{"formula": "amorphous In-Zn oxide (In:Zn = 2:1)", "case": "O atom (neighbours Zn at 1.91 Å (which has 5 O), Zn at 1.94 Å (4 O), In at 2.15 Å (4 O); 2.87 Å from the defect) at an O vacancy (charge +1; the missing O was bonded to 3 In; nearest metals In at 1.5 Å, In at 1.9 Å, In at 3.4 Å, Zn at 3.5 Å and In at 3.5 Å)", "xc": "r2SCAN", "remark": "not checked against measurements; a learned potential made the glass; it may ionize in a larger cell; this form is never the stable one in HSE06", "isotropic hyperfine interaction constant of the ¹⁷O nucleus [MHz]": -42.1, "principal ¹⁷O hyperfine coupling constant of smallest magnitude [MHz]": -31.6, "¹⁷O hyperfine tensor eigenvalue of second-largest magnitude [MHz]": -32.1, "¹⁷O hyperfine principal value (largest in magnitude) [MHz]": -62.6}
{"formula": "non-crystalline In-Zn oxide of metal composition In:Zn = 1:1", "case": "O atom (neighbours Zn at 2.04 Å (which has 4 O), In at 2.21 Å (5 O), In at 2.26 Å (5 O), In at 2.34 Å (6 O); 3.02 Å from the defect) at an O vacancy (charge +1; the missing O was bonded to 2 In and 3 Zn; nearest metals Zn at 1.9 Å, In at 2.2 Å, Zn at 2.4 Å, Zn at 2.6 Å and In at 2.6 Å)", "xc": "LAK on r²SCAN geometries", "remark": "not checked against measurements; a learned potential made the glass; it may ionize in a larger cell; this form is never the stable one in HSE06", "isotropic hyperfine interaction constant of the ¹⁷O nucleus [MHz]": -47.7, "principal ¹⁷O hyperfine coupling constant of smallest magnitude [MHz]": -39.3, "¹⁷O hyperfine tensor eigenvalue of second-largest magnitude [MHz]": -39.4, "¹⁷O hyperfine principal value (largest in magnitude) [MHz]": -64.3}